compound & space group & case & functional & remark & result & measured \\
\hline
CdSnP2 & R3m & -1.6% uniaxial strain along [1-100] & PBEsol & - & lattice constant a 4.127 Å; lattice constant c 20.25 Å; density 4.825 g/cm³; mean distance to the nearest neighbour 2.495 Å; shortest distance from Cd to its first shell of neighbours 2.480 Å; longest distance from Cd to its first shell of neighbours 2.624 Å & unstrained CdSnP2 (chalcopyrite, I-42d): density 4.85 g/cm³ (298 K, X-ray) \\
GeTiO3 & P4mm, tetragonal & - & PBEsol & - & lowest optical phonon at the zone centre (negative if imaginary) -112.5 cm⁻¹; mean electronic relative permittivity 6.376; long-wavelength refractive index (mean over directions) 2.525; birefringence (extraordinary less ordinary index) -0.028 & - \\
InAl3N4 & Cm, monoclinic & uniaxial strain ε = -3% along [010] & LAK & doubtful & hole mass (harmonic mean over directions) 1.056 m_e & - \\
InAlSb2 & P3m1 & - & PBEsol & - & density 5.039 g/cm³; mean distance to the nearest neighbour 2.706 Å; lattice constant a 4.465 Å; lattice constant c 7.354 Å; mean distance from the Sb site to its 4 nearest neighbours 2.744 Å & - \\
TaNb2C3 & Cm & - & PBE & - & volume 11.7 Å³/atom & - \\
Zr2MoRu3Si3 & Amm2, orthorhombic & - & PET-OMat-S (machine-learned potential) & - & shear modulus (Hill average) 90.68 GPa; Young's modulus (Hill average) 236.3 GPa; Poisson's ratio (Hill average) 0.303; longitudinal speed of sound in a polycrystal 6.335 km/s; transverse speed of sound in a polycrystal 3.369 km/s; elastic Debye temperature 450.7 K & - \\
Mg3HgO4 & Cmmm, orthorhombic & - & HSE06@PBE & - & computed band gap 2.06 eV & - \\
Pd2Ni2GeSi3 & Pm & - & r²SCAN+rVV10 & - & density of states within about 0.2 eV of the Fermi level 0.321 states/eV per atom & - \\
Cd3SnS2Te2 & P4/mmm & at 0.5 GPa & PBEsol & - & density of states within about 0.2 eV of the Fermi level 0.187 states/eV per atom & - \\
YLiS2O8 & Amm2, orthorhombic & at a pressure of 5 GPa & LDA & - & volume 10.6 Å³/atom & - \\
KSr2AsI2 & P-6m2, hexagonal & - & PBEsol & - & elastic constant C13 11.68 GPa; elastic constant C33 46.87 GPa; elastic constant C44 13.63 GPa & - \\
LaThW2B8 & Amm2 & +1.5% biaxial strain in the (001) plane & r2SCAN & - & density of states within about 0.4 eV of the Fermi level 0.249 states/eV per atom; energy relative to the unstrained cell 7.590 meV/atom; mean in-plane stress, positive in tension 6.711 GPa & - \\